Calculated properties

zirconium telluride Zr$_2$Te in C2/m by DFT-r2SCAN -> heat of formation -0.71 eV/atom
cadmium beryllium oxide Cd$_2$BeO$_3$ in Cmc2$_1$ by DFT-HSE06 -> heat of formation -1.58 eV/atom
Zr-Rh compound ZrRh$_{31}$ in Pm$\bar{3}$m, spin-paired calculation by DFT-r2SCAN -> heat of formation -0.07 eV/atom
copper cadmium gallium sulfide CuCdGaS$_3$ in C222$_1$ by DFT-r2SCAN -> heat of formation -0.72 eV/atom
Y-Al compound Y$_3$Al$_4$ in Immm by DFT-PBEsol -> heat of formation -0.46 eV/atom
lanthanum gallium aluminum oxide La$_8$Ga$_7$AlO$_{24}$ in P$\bar{1}$ by DFT-HSE06 -> heat of formation -2.88 eV/atom
magnesium molybdenum oxide Mg$_4$Mo$_2$O$_9$ in P$\bar{3}$c1, spin-paired calculation by r2SCAN+U -> heat of formation -2.50 eV/atom
β-dialuminium titanium pentaoxide by DFT-HSE06 -> heat of formation -3.16 eV/atom [expt.: formation enthalpy = -2607 kJ/mol (298 K)]
dialuminum tritelluride in Cc by r2SCAN+rVV10 -> heat of formation -0.53 eV/atom [expt.: Al2Te3 (phase not stated): formation enthalpy = -319 kJ/mol]
Tl5Cu14Se10 in C2/m by r2SCAN+rVV10 -> heat of formation -0.25 eV/atom
As$_2$Te$_2$S in R$\bar{3}$m by HSE06+D3 -> heat of formation -0.04 eV/atom
Ba-Rh compound BaRh in P$\bar{3}$m1 by DFT-r2SCAN -> heat of formation -0.13 eV/atom